DFT results

orthorhombic Gd$_2$TiO$_5$, neutral V$_{\mathrm{O}}$, oxygen chemical potential at its upper limit / r²SCAN / defect formation energy 5.92 eV
Sr$_4$SnN$_4$ (P-1), neutral V$_{\mathrm{N}}$, nitrogen chemical potential at its upper limit / r²SCAN / defect formation energy 1.09 eV
HgTeSe$_2$ (C2/m), neutral V$_{\mathrm{Te}}$, tellurium chemical potential at its upper limit / r2SCAN+rVV10 / defect formation energy 0.64 eV
chromium gallium carbide MAX phase (P6$_3$/mmc), neutral V$_{\mathrm{Ga}}$, gallium chemical potential at its upper limit / LDA / defect formation energy 1.55 eV
CaPd2Zn9 (I41/amd), neutral Zn vacancy, Zn-rich / r²SCAN / defect formation energy 1.01 eV
Nb$_2$Ga$_5$ (P4/mbm), neutral V$_{\mathrm{Nb}}$, niobium chemical potential at its upper limit / r²SCAN / defect formation energy 1.34 eV
Ni$_2$GaO$_4$ (Fd-3m), neutral V$_{\mathrm{O}}$, oxygen chemical potential at its upper limit / r²SCAN / defect formation energy 3.06 eV
CsLaCdTe$_3$ (Cmcm), neutral V$_{\mathrm{Te}}$, tellurium chemical potential at its upper limit / r2SCAN+rVV10 / defect formation energy 2.68 eV